When the etch step *ZrCl + *O + HCl(g) → *ZrCl-Cl + *O-H (HCl splitting its H-Cl bond; once the site has reacted with 1 HCl) on clean monoclinic ZrO2(-111) surface (1.33 nm² cell) is calculated with r²SCAN+rVV10, the new Zr–Cl bond length in the product is 2.85 Å.